Calculated properties

formula	space group	system	theory	workfunction [eV]
Ba$_{6}$Ga$_{5}$N (10-14) surface	#167	-	DFT (r2SCAN)	2.26
TiBe$_{4}$ (110) surface	#139	-	DFT (r2SCAN)	4.61
Er$_{2}$Au (102) surface	#62	-	DFT (r2SCAN)	2.82
MgNiIn (013) surface	#70	non-spin-polarized	DFT (r2SCAN)	3.89
MoPt$_{2}$Si$_{3}$ (010) surface	#26	-	DFT (r2SCAN)	3.73
MgPa3O8	Pm-3m	(111) surface	DFT (r2SCAN)	3.40
Ta$_{2}$Ni$_{7}$ (010) surface	#12	non-spin-polarized	DFT (r2SCAN)	4.44
Sc$_{2}$Ta$_{2}$C$_{3}$ (0001) surface	#166	-	DFT (r2SCAN)	3.76
Mg$_{3}$Ag$_{4}$In (11-20) surface	#166	-	r2SCAN+rVV10	4.30
Ti$_{3}$MoIr$_{2}$ (10-14) surface	#164	-	DFT (r2SCAN)	3.81
Rh$_{2}$ZnSi (110) surface	#225	-	DFT (r2SCAN)	4.98
HfRhGe (001) surface	#62	-	DFT (r2SCAN)	4.48